dissociative electron capture by gaseous SbFBr to give SbF + Br⁻ / ωB97M-V//ωB97X-D3(BJ) (remark: not checked against measurements) / thermodynamic threshold (T = 0 K): -0.51 eV
polar dissociation of an isolated C2H2 molecule to C2H⁻ and H⁺ by electron impact, parent molecule: acetylene / r2SCAN-D4//ωB97X-D3(BJ) (remark: not checked against measurements) / thermodynamic threshold (T = 0 K): 16.29 eV
dissociative ionization of gaseous SiH(NH2)3 by electron impact to give SiH(NH2)2 + NH2⁺ + 2 e⁻ / PBE0-D3(BJ)//ωB97X-D3(BJ) (remark: not checked against measurements) / thermodynamic threshold (T = 0 K): 15.62 eV
electron-impact fragmentation of La(NH2)3 gas into the positive ion La(NH2)2⁺ and the negative ion NH2⁻ / PBE0-D3(BJ)//ωB97X-D3(BJ) (remark: not checked against measurements) / thermodynamic threshold (T = 0 K): 8.21 eV
electron-induced loss of a singly charged hydrogen cation from gas-phase NbH4 leaving neutral NbH3 and 2 free electrons / B2GP-PLYP-D3(BJ)//ωB97X-D3(BJ) (remark: not checked against measurements; a structure keeps a stray imaginary mode) / thermodynamic threshold (T = 0 K): 16.28 eV
electron-induced loss of a singly charged chlorine cation from gas-phase MoCl2(NH2) leaving neutral MoCl(NH2) and 2 free electrons / ωB97M-V//ωB97X-D3(BJ) (remark: not checked against measurements) / thermodynamic threshold (T = 0 K): 17.20 eV
gas-phase dissociative ionization e⁻ + O2 → O⁺ + O + 2 e⁻, parent molecule: oxygen / B2GP-PLYP-D3(BJ)//ωB97X-D3(BJ) (remark: not checked against measurements) / thermodynamic threshold (T = 0 K): 18.69 eV
gas-phase ion-pair formation e⁻ + As(NMe2)3 → As(NMe2)2⁺ + NMe2⁻ + e⁻ / PBE0-D3(BJ)//ωB97X-D3(BJ) (remark: not checked against measurements) / thermodynamic threshold (T = 0 K): 7.76 eV
the gas-phase dissociative ionization e⁻ + CF3CH=CHF → CF3 + CHF=CH⁺ (rearranged) + 2 e⁻, parent molecule: (E)-1,3,3,3-tetrafluoropropene / r2SCAN-D4//ωB97X-D3(BJ) / thermodynamic threshold (T = 0 K): 13.15 eV
the gas-phase dissociative ionization e⁻ + InClI → InCl + I⁺ + 2 e⁻ / ωB97M-V//ωB97X-D3(BJ) (remark: not checked against measurements) / thermodynamic threshold (T = 0 K): 11.10 eV
gas-phase dissociative ionization e⁻ + CuCp(C2H4) → Cu(C2H4) + Cp⁺ + 2 e⁻ / r2SCAN-D4//ωB97X-D3(BJ) (remark: not checked against measurements) / thermodynamic threshold (T = 0 K): 12.19 eV
gas-phase dissociative ionization e⁻ + TeEtF → TeEt + F⁺ + 2 e⁻ / ωB97M-V//ωB97X-D3(BJ) (remark: not checked against measurements) / thermodynamic threshold (T = 0 K): 20.99 eV
the gas-phase dissociative electron attachment e⁻ + Al(NH2)3 → Al(NH2)2⁻ + NH2 / PBE0-D3(BJ)//ωB97X-D3(BJ) (remark: not checked against measurements) / thermodynamic threshold (T = 0 K): 3.44 eV
gas-phase ion-pair formation e⁻ + MoO2EtCl → MoO2Et⁺ + Cl⁻ + e⁻ / PBE0-D3(BJ)//ωB97X-D3(BJ) (remark: not checked against measurements) / thermodynamic threshold (T = 0 K): 8.99 eV
gas-phase dissociative electron attachment e⁻ + ZrCl(OEt) → ZrCl⁻ + OEt / r2SCAN-D4//ωB97X-D3(BJ) (remark: not checked against measurements; a ground state's spin is unsure; a structure keeps a stray imaginary mode) / thermodynamic threshold (T = 0 K): 4.08 eV
gas-phase dissociative ionization e⁻ + GaMe2(OSiMe3) → GaMe(OSiMe3) + CH3⁺ + 2 e⁻ / B2GP-PLYP-D3(BJ)//ωB97X-D3(BJ) (remark: not checked against measurements) / thermodynamic threshold (T = 0 K): 12.90 eV